optB86b-vdW gives Sn2Te3 (R-3m) a magnetic moment of 0.00 μB/atom.
PBEsol, with HSE06's band energies gives TlSbO3 (R-3, no. 148) an acoustic-phonon share of the inverse hole mobility 1/μh (nearest 5%) of 0.00 %, a hole momentum relaxation time of 11 fs, a μp ∥ c (uniaxial crystal) of 24 cm² V⁻¹ s⁻¹, a mobility of holes along the most favourable axis, computed using full matrix elements of 24 cm² V⁻¹ s⁻¹, a magnitude of the thermoelectric power α for hole doping of 10¹⁸ cm⁻³ within that model of 450 μV K⁻¹ and a hole density-of-states effective mass (HSE06 bands) of 0.90 m₀.
r²SCAN gives Cu2HgSiSeS3 (Cm) an enthalpy of formation of -0.46 eV atom⁻¹.
r²SCAN+rVV10 predicts that In3SbTe2 (IST) (I4/mmm, no. 139) has a bulk modulus of 54 GPa.
r²SCAN, with independent particles predicts that ErV4Al8 (I4/mmm, no. 139) has an Im(ñ) of the film at 193 nm of 2.69 and a n_film(193 nm) of 1.50.
Boltzmann equation in PBEsol predicts that orthorhombic perovskite yttrium scandate (temperature: 300) has an average lattice thermal conductivity at 300 K from the Boltzmann transport equation (PBEsol) of 3.04 W/mK, a phonon thermal conductivity κph in the direction where it is lowest, from the Boltzmann equation with the PBEsol functional at 300 K of 3.02 W/mK, a ratio of κph in the most conductive direction to that in the least conductive (300 K, Boltzmann equation, PBEsol) of 1.01, a mean relative phonon linewidth at 300 K (BTE, PBEsol) of 4.06 % and an interband tunnelling share of κ_lat at 300 K (Boltzmann equation, PBEsol functional) of 19.90 %. Experiment gives YScO3 (cubic sesquioxide, Ia-3) a thermal conductivity of 4.1 W/(m K) (single crystal, undoped).
phonons at Γ and the response to a field (r²SCAN+rVV10) gives ordered Mg0.2Zn0.8Te (I-4, no. 82) (temperature: 600, bands: hse06, carriers: electrons, doping: 19) an εs (AMSET input) of 9.6 and an effective polar optical phonon energy ħω_po of 27 meV.
PBEsol gives ScCoSi (Pnma) a ρ of 5.16 g cm⁻³, a ΔE vs. competing phases of -67 meV/atom and a Fermi-level density of states of 0.50 per eV per atom.
r²SCAN+U gives Sr5Cr5O14 (Cm, no. 8) a magnetic moment of 0.00 μB/atom.
r²SCAN predicts that the (111) surface of Mn2Sc2O7 (Fd-3m) (remark: may be polar) has a surface energy of 1.60 J m-2.
Meep, on r²SCAN+U with the gap of HSE06 gives Cs4BaV6O18 (R3c) a wire-grid extinction ratio (ER) at λ = 365 nm of 0.0 dB and a 365 nm transmittance as a wire-grid polarizer of 96 %.
r²SCAN predicts that Co2GaGe2 (P-3m1, no. 164) has an enthalpy of formation of -0.07 eV atom⁻¹.
Boltzmann equation in r²SCAN+rVV10 predicts that rock-salt magnesium selenide (Fm-3m, no. 225) has a fraction of the phonon thermal conductivity carried by interband tunneling at 300 K (r2SCAN BTE) of 0.96 %, a max-to-min anisotropy ratio of the phonon thermal conductivity at 300 K from r²SCAN BTE calculations of 1.00, a r2SCAN BTE phonon thermal conductivity κph in the direction of poorest heat conduction at 300 K of 12.14 W/mK, an average frequency-normalised phonon linewidth at 300 K (Boltzmann transport, r2SCAN) of 2.86 %, an isotropic average of the lattice thermal conductivity tensor at 300 K (Boltzmann transport, r2SCAN meta-GGA) of 12.14 W/mK and a r²SCAN+rVV10 κl,avg at T = 300 K and grain size d = 20 nm of 3.77 W/mK.
a thermal average over PBEsol's bands (fitted to HSE06's) predicts that Be2TeS (I-42d) has a conduction-band conductivity mass m*σ based on HSE06 band energies of 0.359 m₀.
HSE06 gives BiMg2O2(AsO4) (Cmcm) a magnetic moment of 0.00 μB/atom.
r²SCAN gives In2AlN3 (P63mc, no. 186) a ρ of 5.98 g cm⁻³ and a cohesive energy of the solid of 4.29 eV atom⁻¹.